| formula | space group | functional | complexity factor with 10²¹ holes per cm³ at 600 K |
|---|---|---|---|
| O₆OsPbTl₂ | #148 | Boltzmann transport at a constant relaxation time (r2SCAN's bands fitted to HSE06's, with spin-orbit coupling) | 5.2 |